Relaxed structures from a DFT study of Fe on Al's site at the 1/2⟨110⟩ 60° dislocation in Al (Fm-3m)

They can include metastable forms and reference structures, such as a clean host or a free molecule. Learned potentials proposed many of the starting structures, and made any amorphous part.

The defect in the dipole's cell (Al629Fe), relaxed in PBEsol with the first 420 atoms held:
630
Lattice="43.3893 0 -0.7098 1.2841 27.7781 0.7352 0 0 8.5178" pbc="T T T"
Al 42.283 10.453 -0.291
Al 39.009 12.646 -0.262
Al 27.617 3.15 -0.191
Al 22.583 3.271 -0.233
Al 24.313 5.518 -0.17
Al 40.767 8.048 -0.192
Al 37.442 10.248 -0.186
Al 36.067 0.99 -0.058
Al 32.639 3.179 -0.118
Al 37.671 3.33 -0.068
Al 29.294 5.449 -0.14
Al 34.268 5.519 -0.109
Al 39.254 5.678 -0.104
Al 26.018 7.792 -0.125
Al 30.944 7.769 -0.119
Al 21.109 7.94 -0.125
Al 35.867 7.873 -0.133
Al 41.154 1.187 -0.003
Al 42.734 3.523 -0.03
Al 2.209 8.272 0.344
Al 3.698 10.674 0.251
Al 0.896 5.864 0.652
Al 2.873 1.386 0.794
Al 4.491 3.717 0.83
Al 39.265 24.295 0.781
Al 44.328 24.488 0.819
Al 40.845 26.63 0.753
Al 41.233 19.77 0.943
Al 42.745 22.14 0.854
Al 8.019 1.49 0.991
Al 42.991 15.171 1.014
Al 39.718 17.365 1.043
Al 18.273 1.177 1.109
Al 13.153 1.408 1.09
Al 9.747 3.768 1.118
Al 6.125 5.994 1.135
Al 41.42 12.756 1.096
Al 38.171 14.949 1.142
Al 25.104 3.194 1.203
Al 20.053 3.373 1.179
Al 14.944 3.61 1.175
Al 21.814 5.596 1.242
Al 43.195 8.152 1.166
Al 39.868 10.345 1.187
Al 36.594 12.546 1.214
Al 33.527 0.907 1.316
Al 30.129 3.143 1.265
Al 35.153 3.246 1.332
Al 26.805 5.466 1.262
Al 31.78 5.468 1.298
Al 36.758 5.592 1.316
Al 16.768 5.804 1.251
Al 41.759 5.77 1.322
Al 11.492 6.012 1.274
Al 28.48 7.762 1.299
Al 33.406 7.808 1.298
Al 23.559 7.853 1.292
Al 18.676 8.045 1.302
Al 38.322 7.954 1.264
Al 13.914 8.303 1.338
Al 35.008 10.167 1.269
Al 38.609 1.086 1.392
Al 40.196 3.424 1.367
Al 9.278 8.399 1.398
Al 15.6 10.571 1.396
Al 17.28 12.84 1.433
Al 10.841 10.766 1.463
Al 12.485 13.056 1.479
Al 14.131 15.335 1.505
Al 9.285 15.421 1.545
Al 2.543 26.828 1.519
Al 4.59 8.361 1.597
Al 6.091 10.733 1.584
Al 7.673 13.087 1.55
Al 4.438 15.35 1.617
Al 1.169 17.57 1.647
Al 6.042 17.709 1.586
Al 10.927 17.733 1.557
Al 2.744 19.945 1.594
Al 12.593 20.028 1.586
Al 7.667 20.05 1.58
Al 4.342 22.299 1.57
Al 14.298 22.302 1.631
Al 9.317 22.37 1.6
Al 5.97 24.639 1.578
Al 7.621 26.969 1.622
Al 2.851 12.971 1.67
Al 16.026 24.549 1.694
Al 10.992 24.67 1.651
Al 12.698 26.944 1.728
Al 1.298 10.569 1.763
Al 17.784 26.762 1.766
Al 1.9 3.621 2.147
Al 38.295 26.529 2.14
Al 0.314 1.288 2.159
Al 3.465 5.945 2.217
Al 41.802 24.394 2.223
Al 43.389 26.731 2.198
Al 5.437 1.463 2.298
Al 43.678 19.864 2.326
Al 40.24 22.048 2.268
Al 7.12 3.751 2.441
Al 43.83 12.869 2.449
Al 42.132 17.473 2.403
Al 38.805 19.665 2.425
Al 15.714 1.298 2.523
Al 10.59 1.477 2.476
Al 42.283 10.453 2.548
Al 40.58 15.061 2.495
Al 27.617 3.15 2.649
Al 22.583 3.271 2.606
Al 17.508 3.488 2.596
Al 12.357 3.721 2.583
Al 40.767 8.048 2.648
Al 39.009 12.646 2.577
Al 32.639 3.179 2.722
Al 29.294 5.449 2.7
Al 24.312 5.518 2.669
Al 34.268 5.519 2.73
Al 19.304 5.694 2.663
Al 39.254 5.678 2.736
Al 14.176 5.92 2.684
Al 8.78 6.023 2.666
Al 26.018 7.792 2.714
Al 30.943 7.769 2.72
Al 21.109 7.94 2.714
Al 35.867 7.873 2.706
Al 16.274 8.166 2.736
Al 37.442 10.248 2.653
Al 36.067 0.99 2.781
Al 41.154 1.187 2.837
Al 37.671 3.33 2.771
Al 42.734 3.523 2.809
Al 11.592 8.408 2.785
Al 17.988 10.436 2.791
Al 13.221 10.698 2.846
Al 6.946 8.365 2.88
Al 8.466 10.761 2.934
Al 14.886 12.964 2.875
Al 10.078 13.096 2.929
Al 11.711 15.399 2.942
Al 5.264 13.044 3.023
Al 6.861 15.402 2.995
Al 3.602 17.651 3.031
Al 8.484 17.739 2.988
Al 13.367 17.689 2.969
Al 5.204 20.01 3.003
Al 15.051 19.967 3.008
Al 10.131 20.057 3.002
Al 1.852 22.226 2.984
Al 6.83 22.35 3.002
Al 11.806 22.353 3.037
Al 3.457 24.572 2.968
Al 8.481 24.676 3.034
Al 5.082 26.911 2.983
Al 3.698 10.674 3.091
Al 2.017 15.271 3.087
Al 13.506 24.626 3.097
Al 10.161 26.978 3.105
Al 2.209 8.272 3.184
Al 15.237 26.868 3.173
Al 0.896 5.864 3.491
Al 2.873 1.386 3.633
Al 39.265 24.295 3.62
Al 40.845 26.63 3.592
Al 4.491 3.717 3.669
Al 42.745 22.14 3.694
Al 44.328 24.488 3.658
Al 8.019 1.49 3.83
Al 41.233 19.77 3.782
Al 18.273 1.177 3.948
Al 13.153 1.408 3.929
Al 41.42 12.756 3.935
Al 42.991 15.171 3.853
Al 39.718 17.365 3.882
Al 25.104 3.194 4.042
Al 20.053 3.373 4.018
Al 14.944 3.61 4.014
Al 9.747 3.768 3.958
Al 6.125 5.994 3.974
Al 43.195 8.152 4.005
Al 39.868 10.345 4.027
Al 38.171 14.949 3.981
Al 30.129 3.143 4.105
Al 26.805 5.466 4.102
Al 31.78 5.468 4.137
Al 21.814 5.596 4.082
Al 16.768 5.804 4.09
Al 11.492 6.012 4.114
Al 28.48 7.762 4.138
Al 33.406 7.808 4.137
Al 23.559 7.853 4.131
Al 18.676 8.045 4.142
Al 38.322 7.954 4.104
Al 35.008 10.167 4.108
Al 36.594 12.546 4.053
Al 33.527 0.907 4.155
Al 38.609 1.086 4.231
Al 35.153 3.246 4.171
Al 40.196 3.424 4.206
Al 36.758 5.592 4.155
Al 41.759 5.77 4.161
Al 13.914 8.303 4.177
Al 9.278 8.399 4.238
Al 15.6 10.571 4.235
Al 10.841 10.766 4.302
Al 17.28 12.84 4.272
Al 12.485 13.056 4.318
Al 14.131 15.335 4.344
Al 4.59 8.361 4.436
Al 6.091 10.733 4.423
Al 7.673 13.087 4.389
Al 9.285 15.421 4.384
Al 6.042 17.709 4.425
Al 10.927 17.733 4.397
Al 2.744 19.945 4.433
Al 12.593 20.028 4.425
Al 7.667 20.05 4.419
Al 4.342 22.299 4.409
Al 9.317 22.37 4.44
Al 5.97 24.639 4.417
Al 2.543 26.828 4.358
Al 2.851 12.971 4.509
Al 4.438 15.35 4.456
Al 1.169 17.57 4.487
Al 14.298 22.302 4.47
Al 16.026 24.549 4.533
Al 10.992 24.67 4.49
Al 7.621 26.969 4.461
Al 1.298 10.569 4.602
Al 17.784 26.762 4.605
Al 12.698 26.944 4.567
Al 0.314 1.288 4.998
Al 1.9 3.621 4.986
Al 38.295 26.529 4.98
Al 43.389 26.731 5.037
Al 5.437 1.463 5.137
Al 3.465 5.945 5.056
Al 40.24 22.048 5.107
Al 41.802 24.394 5.062
Al 42.132 17.473 5.243
Al 43.678 19.864 5.165
Al 10.59 1.477 5.316
Al 7.12 3.751 5.281
Al 43.83 12.869 5.289
Al 40.58 15.061 5.334
Al 38.805 19.665 5.265
Al 15.714 1.298 5.362
Al 22.583 3.271 5.445
Al 17.508 3.488 5.436
Al 12.357 3.721 5.422
Al 42.283 10.453 5.387
Al 39.009 12.646 5.417
Al 27.617 3.15 5.488
Al 29.294 5.449 5.539
Al 24.312 5.518 5.508
Al 19.304 5.694 5.502
Al 14.176 5.92 5.523
Al 8.78 6.023 5.506
Al 35.867 7.873 5.545
Al 40.767 8.048 5.487
Al 37.442 10.248 5.493
Al 36.067 0.99 5.62
Al 32.639 3.179 5.561
Al 37.671 3.33 5.61
Al 42.734 3.523 5.648
Al 34.268 5.519 5.57
Al 39.254 5.678 5.575
Al 26.018 7.792 5.553
Al 30.944 7.769 5.56
Al 21.109 7.94 5.553
Al 16.274 8.166 5.576
Al 11.592 8.408 5.624
Al 17.988 10.436 5.63
Al 41.154 1.187 5.676
Al 6.946 8.365 5.72
Al 13.221 10.698 5.685
Al 14.886 12.964 5.714
Al 8.466 10.761 5.773
Al 10.078 13.096 5.768
Al 6.861 15.402 5.835
Al 11.711 15.399 5.781
Al 8.484 17.739 5.827
Al 13.367 17.689 5.809
Al 5.204 20.01 5.842
Al 15.051 19.967 5.847
Al 10.131 20.057 5.841
Al 1.852 22.226 5.823
Al 6.83 22.35 5.841
Al 3.457 24.572 5.807
Al 5.082 26.911 5.823
Al 3.698 10.674 5.93
Al 5.264 13.044 5.863
Al 2.017 15.271 5.926
Al 3.602 17.651 5.871
Al 11.806 22.353 5.877
Al 13.506 24.626 5.936
Al 8.481 24.676 5.873
Al 10.161 26.978 5.945
Al 2.209 8.272 6.023
Al 15.237 26.868 6.012
Al 0.896 5.864 6.33
Al 40.845 26.63 6.432
Al 2.873 1.386 6.472
Al 4.491 3.717 6.508
Al 42.745 22.14 6.533
Al 39.265 24.295 6.459
Al 44.328 24.488 6.497
Al 41.233 19.77 6.622
Al 8.019 1.49 6.669
Al 42.991 15.171 6.692
Al 39.718 17.365 6.722
Al 18.273 1.177 6.787
Al 13.153 1.408 6.769
Al 9.747 3.768 6.797
Al 6.125 5.994 6.814
Al 43.195 8.152 6.845
Al 41.42 12.756 6.775
Al 38.171 14.949 6.82
Al 30.129 3.143 6.944
Al 25.104 3.194 6.882
Al 20.053 3.373 6.858
Al 14.944 3.61 6.853
Al 26.805 5.466 6.941
Al 21.814 5.596 6.921
Al 16.768 5.804 6.929
Al 38.322 7.954 6.943
Al 35.008 10.167 6.948
Al 39.868 10.345 6.866
Al 36.594 12.546 6.893
Al 33.527 0.907 6.995
Al 35.153 3.246 7.01
Al 40.196 3.424 7.046
Al 31.78 5.468 6.976
Al 36.758 5.592 6.995
Al 41.759 5.77 7
Al 11.493 6.012 6.953
Al 28.48 7.762 6.977
Al 33.406 7.808 6.976
Al 23.559 7.853 6.971
Al 18.676 8.045 6.981
Al 13.914 8.303 7.016
Al 38.609 1.086 7.071
Al 9.278 8.399 7.077
Al 15.6 10.571 7.074
Al 10.841 10.766 7.142
Al 17.28 12.84 7.112
Al 7.673 13.087 7.228
Al 12.485 13.056 7.157
Al 14.131 15.335 7.183
Al 9.285 15.421 7.223
Al 10.927 17.733 7.236
Al 4.342 22.299 7.248
Al 2.543 26.828 7.197
Al 4.59 8.361 7.275
Al 6.091 10.733 7.262
Al 2.851 12.971 7.348
Al 4.438 15.35 7.295
Al 1.169 17.57 7.326
Al 6.042 17.709 7.265
Al 2.744 19.945 7.273
Al 12.593 20.028 7.264
Al 7.667 20.05 7.258
Al 14.298 22.302 7.31
Al 9.317 22.37 7.279
Al 5.97 24.639 7.256
Al 10.992 24.67 7.33
Al 7.621 26.969 7.301
Al 1.298 10.569 7.442
Al 16.026 24.549 7.372
Al 17.784 26.762 7.445
Al 12.698 26.944 7.406
Al 0.314 1.288 7.838
Al 1.9 3.621 7.826
Al 38.295 26.529 7.819
Al 3.465 5.945 7.895
Al 40.24 22.048 7.947
Al 41.802 24.394 7.901
Al 43.389 26.731 7.876
Al 5.437 1.463 7.977
Al 43.678 19.864 8.005
Al 7.12 3.751 8.12
Al 43.83 12.869 8.128
Al 42.132 17.473 8.082
Al 38.805 19.665 8.104
Al 15.714 1.298 8.202
Al 10.59 1.477 8.155
Al 40.58 15.061 8.174
Al 17.508 3.488 8.275
Al 12.357 3.721 8.262
Al 19.304 5.694 8.341
Al 8.78 6.023 8.345
Al 14.176 5.92 8.362
Al 16.274 8.166 8.415
Al 11.592 8.408 8.464
Al 17.988 10.436 8.47
Al 13.221 10.698 8.524
Al 6.946 8.365 8.559
Al 8.466 10.761 8.613
Al 14.886 12.964 8.553
Al 10.078 13.096 8.607
Al 11.711 15.399 8.621
Al 13.367 17.689 8.648
Al 3.457 24.572 8.647
Al 5.264 13.044 8.702
Al 6.861 15.402 8.674
Al 3.602 17.651 8.71
Al 8.484 17.739 8.667
Al 5.204 20.01 8.681
Al 15.051 19.967 8.687
Al 10.131 20.057 8.68
Al 1.852 22.226 8.663
Al 6.83 22.35 8.681
Al 11.806 22.353 8.716
Al 8.481 24.676 8.713
Al 5.082 26.911 8.662
Al 2.017 15.271 8.766
Al 13.506 24.626 8.776
Al 10.161 26.978 8.784
Al 15.237 26.868 8.852
Al 25.916 0.867 -0.264
Al 20.832 1.058 -0.305
Al 30.978 0.844 -0.153
Al 34.174 12.469 -0.157
Al 27.683 10.088 -0.1
Al 32.569 10.111 -0.125
Al 22.814 10.218 -0.081
Al 29.323 12.401 -0.088
Al 30.949 14.727 -0.094
Al 24.49 12.498 -0.048
Al 28.821 23.983 0.327
Al 23.658 24.216 0.293
Al 32.509 21.825 0.404
Al 25.472 26.384 0.374
Al 30.568 26.303 0.49
Al 34.12 24.106 0.659
Al 35.738 26.434 0.674
Al 37.715 21.954 0.818
Al 23.385 0.939 1.131
Al 36.387 19.553 1.105
Al 28.444 0.831 1.204
Al 34.903 17.154 1.206
Al 25.244 10.133 1.331
Al 30.125 10.084 1.312
Al 31.746 12.422 1.305
Al 33.349 14.777 1.274
Al 30.111 17.084 1.334
Al 20.392 10.318 1.353
Al 26.902 12.426 1.35
Al 22.073 12.592 1.39
Al 28.536 14.732 1.355
Al 23.724 14.854 1.424
Al 27.023 19.297 1.441
Al 31.595 19.451 1.393
Al 18.945 15.121 1.468
Al 25.378 17.092 1.468
Al 20.64 17.402 1.507
Al 15.806 17.613 1.541
Al 22.398 19.675 1.546
Al 17.515 19.882 1.586
Al 29.804 21.761 1.625
Al 24.441 21.876 1.597
Al 19.302 22.126 1.64
Al 26.263 24.039 1.723
Al 21.102 24.337 1.704
Al 28.015 26.317 1.827
Al 22.904 26.521 1.778
Al 31.479 24.046 1.901
Al 33.162 26.352 2.023
Al 35.148 21.871 2.119
Al 36.71 24.198 2.161
Al 20.831 1.059 2.534
Al 37.31 17.253 2.534
Al 25.914 0.86 2.576
Al 35.76 14.851 2.626
Al 30.981 0.844 2.687
Al 27.684 10.093 2.742
Al 32.568 10.111 2.714
Al 34.173 12.47 2.68
Al 30.934 14.749 2.743
Al 32.493 17.092 2.703
Al 33.977 19.46 2.684
Al 22.812 10.211 2.759
Al 29.323 12.41 2.752
Al 24.483 12.486 2.794
Al 19.675 12.716 2.832
Al 26.131 14.749 2.822
Al 27.761 17.037 2.84
Al 21.337 14.995 2.87
Al 16.547 15.238 2.908
Al 23.015 17.265 2.906
Al 18.234 17.514 2.948
Al 29.271 19.411 2.9
Al 24.76 19.509 2.95
Al 19.974 19.781 2.995
Al 27.094 21.687 2.997
Al 21.843 22.02 3.048
Al 16.794 22.224 3.058
Al 23.675 24.198 3.123
Al 18.556 24.448 3.122
Al 32.484 21.818 3.238
Al 28.831 24 3.167
Al 25.474 26.373 3.22
Al 20.339 26.647 3.191
Al 30.574 26.3 3.329
Al 34.117 24.1 3.498
Al 35.731 26.432 3.511
Al 37.717 21.952 3.656
Al 36.385 19.549 3.941
Al 28.444 0.829 4.043
Al 23.384 0.939 3.972
Al 34.902 17.151 4.036
Al 31.747 12.421 4.139
Al 33.346 14.778 4.11
Al 25.244 10.13 4.17
Al 30.124 10.082 4.15
Al 20.392 10.318 4.192
Al 26.903 12.419 4.2
Al 22.073 12.592 4.235
Al 28.539 14.721 4.215
Al 30.109 17.078 4.221
Al 23.724 14.853 4.268
Al 18.946 15.121 4.31
Al 25.382 17.092 4.279
Al 31.604 19.447 4.261
Al 20.642 17.404 4.354
Al 15.805 17.613 4.381
Al 27.014 19.323 4.404
Al 22.399 19.678 4.416
Al 17.515 19.882 4.424
Al 29.801 21.763 4.473
Al 24.419 21.883 4.453
Al 19.305 22.125 4.474
Al 21.098 24.341 4.538
Al 26.272 24.012 4.58
Al 22.905 26.523 4.61
Al 31.47 24.034 4.746
Al 28.015 26.308 4.67
Al 33.159 26.348 4.86
Al 35.16 21.871 4.953
Al 36.715 24.199 4.999
Al 25.916 0.864 5.417
Al 20.832 1.058 5.373
Al 37.309 17.254 5.371
Al 30.975 0.84 5.524
Al 34.174 12.469 5.52
Al 35.761 14.852 5.466
Al 32.519 17.08 5.54
Al 33.995 19.454 5.52
Al 27.683 10.086 5.583
Al 32.569 10.11 5.552
Al 22.816 10.217 5.599
Al 29.324 12.396 5.596
Al 24.49 12.493 5.637
Al 30.947 14.726 5.585
Al 19.677 12.72 5.672
Al 26.138 14.804 5.667
Al 21.345 15.006 5.712
Al 16.544 15.236 5.747
Al 27.765 17.113 5.735
Al 23.057 17.293 5.748
Al 18.23 17.512 5.789
Al 29.218 19.473 5.83
Al 19.963 19.78 5.836
Al 24.835 19.584 5.866
Al 27.063 21.583 5.914
Al 21.809 22.036 5.887
Al 16.794 22.223 5.897
Al 28.809 23.967 6.014
Al 23.653 24.223 5.955
Al 18.554 24.449 5.96
Al 20.338 26.65 6.029
Al 32.553 21.827 6.074
Al 25.478 26.373 6.06
Al 30.562 26.295 6.163
Al 34.137 24.114 6.334
Al 35.742 26.437 6.35
Al 37.716 21.955 6.497
Al 23.382 0.943 6.81
Al 36.389 19.553 6.782
Al 28.441 0.827 6.883
Al 34.907 17.15 6.882
Al 25.247 10.134 7.008
Al 30.128 10.078 6.99
Al 20.393 10.321 7.032
Al 26.903 12.445 7.035
Al 31.75 12.419 6.982
Al 28.539 14.751 7.049
Al 33.358 14.772 6.952
Al 30.175 17.039 7.03
Al 22.079 12.605 7.072
Al 23.741 14.885 7.104
Al 18.947 15.125 7.148
Al 25.436 17.226 7.133
Al 31.616 19.446 7.082
Al 20.656 17.406 7.189
Al 15.803 17.612 7.22
Fe 27.029 19.26 7.154
Al 22.403 19.688 7.24
Al 17.51 19.882 7.265
Al 29.966 21.832 7.324
Al 24.325 21.939 7.298
Al 19.3 22.128 7.316
Al 26.261 23.995 7.405
Al 21.089 24.348 7.38
Al 28.011 26.299 7.507
Al 22.902 26.523 7.453
Al 31.533 24.084 7.587
Al 33.18 26.366 7.7
Al 35.147 21.872 7.795
Al 36.708 24.198 7.84
Al 37.309 17.254 8.211
Al 35.762 14.852 8.307
Al 32.522 17.08 8.386
Al 33.988 19.461 8.363
Al 19.676 12.72 8.51
Al 26.137 14.816 8.491
Al 21.342 15.005 8.544
Al 27.765 17.125 8.459
Al 29.215 19.472 8.487
Al 16.543 15.236 8.586
Al 23.052 17.29 8.581
Al 18.23 17.511 8.624
Al 24.84 19.557 8.554
Al 27.065 21.592 8.601
Al 19.962 19.78 8.672
Al 21.812 22.033 8.734
Al 16.794 22.223 8.737
Al 18.555 24.448 8.8
Al 20.338 26.648 8.871
